{"formula": "tetragonal ScZr3Ge2", "sg": "No. 115", "xc": "MS0", "DOS within ~0.2 eV of EF [states/eV per atom]": 0.741}
{"formula": "rhombohedral Mg2AuZn3", "sg": "No. 166", "xc": "LDA", "DOS within ~0.2 eV of EF [states/eV per atom]": 0.252}
{"formula": "rhombohedral RuCuAl4", "sg": "No. 166", "xc": "revTPSS", "DOS within ~0.2 eV of EF [states/eV per atom]": 0.369}
{"formula": "tetragonal MgTi2Rh", "sg": "No. 99", "case": "at a pressure of 6 GPa", "xc": "LDA (VWN)", "DOS within ~0.2 eV of EF [states/eV per atom]": 0.467, "mean magnitude of the group velocity on the Fermi surface [10⁵ m/s]": 3.566}
{"formula": "tetragonal Cu3AuAl4", "sg": "No. 123", "case": "in the unit cell of Rh3AuAl4", "xc": "r2SCAN", "DOS within ~0.2 eV of EF [states/eV per atom]": 0.257}
{"formula": "trigonal SrMgCu2Si2", "sg": "No. 164", "xc": "HSEsol", "DOS within ~0.2 eV of EF [states/eV per atom]": 0.333, "Voigt–Reuss–Hill shear modulus [GPa]": 52.30, "Young's modulus (Voigt–Reuss–Hill average) [GPa]": 127.7, "C11 [GPa]": 178.6, "C12 [GPa]": 44.57, "C13 [GPa]": 35.34}
{"formula": "Nb6AlBi", "sg": "Pm-3", "case": "on the lattice of Nb6InBi", "xc": "PBEsol+SOC", "DOS within ~0.2 eV of EF [states/eV per atom]": 1.351}
{"formula": "tetragonal Mg2HfPt3", "sg": "No. 123", "xc": "r2SCAN", "DOS within ~0.2 eV of EF [states/eV per atom]": 0.346, "direction-averaged Drude plasma frequency [eV]": 5.754, "ħω_p,ab [eV]": 6.663, "c-axis Drude plasma frequency [eV]": 3.245, "⟨ρλ⟩ (orientational average) [10⁻¹⁶ Ω m²]": 12.67, "ρλ figure of merit for basal-plane transport [10⁻¹⁶ Ω m²]": 9.521}